Simulation summary

formula, symmetry, case, theory, remark, binding energy of the solute–vacancy pair (positive values mean binding) [eV]
AlOs, Pm-3m, "vacancy-mediated Mn diffusion, on Os's site, paired with a vacancy of Os", PBEsol on r2SCAN geometries, not checked against measurements, 0.06